{"compound": "Zr₂MoCo₂", "space_group": "Immm", "method": "r²SCAN", "shear modulus μ [GPa]": 39, "Young's modulus of elasticity [GPa]": 108}
{"compound": "ordered Sn₀.₅Ge₀.₅Te", "space_group": "R3m", "method": "r²SCAN", "shear modulus μ [GPa]": 21, "Young's modulus of elasticity [GPa]": 51}
{"compound": "Mn₄SbTe₄", "space_group": "I-4", "method": "r²SCAN", "shear modulus μ [GPa]": 5, "Young's modulus of elasticity [GPa]": 13}
{"compound": "KNaMg₂F₆", "space_group": "Fm-3m", "method": "r2SCAN+rVV10", "shear modulus μ [GPa]": 52, "Young's modulus of elasticity [GPa]": 129}
{"compound": "PtSn₃Se₄S₄", "space_group": "P-3m1", "method": "r2SCAN+rVV10", "shear modulus μ [GPa]": 22, "Young's modulus of elasticity [GPa]": 55}
{"compound": "(ClF₂)(PF₆)", "space_group": "P-1", "method": "r2SCAN+rVV10", "shear modulus μ [GPa]": 7, "Young's modulus of elasticity [GPa]": 18}
{"compound": "Gd2CuTiO6", "space_group": "P21/m", "method": "r2SCAN+U", "shear modulus μ [GPa]": 77, "Young's modulus of elasticity [GPa]": 200}
{"compound": "Fe₆Ga₂B", "space_group": "P-62m", "method": "r²SCAN", "shear modulus μ [GPa]": 78, "Young's modulus of elasticity [GPa]": 202}
{"compound": "Be₃WN₄", "space_group": "P-43m", "method": "r²SCAN", "shear modulus μ [GPa]": 119, "Young's modulus of elasticity [GPa]": 297}
{"compound": "BaMgBiH", "space_group": "P4/nmm", "method": "r²SCAN", "shear modulus μ [GPa]": 22, "Young's modulus of elasticity [GPa]": 54}
{"compound": "Cu₃Ga₂VO₆", "space_group": "Cmcm", "method": "r2SCAN+U", "shear modulus μ [GPa]": 59, "Young's modulus of elasticity [GPa]": 158}
{"compound": "KBaBi₂O₆", "space_group": "Fm-3m", "method": "r2SCAN+rVV10", "shear modulus μ [GPa]": 79, "Young's modulus of elasticity [GPa]": 198}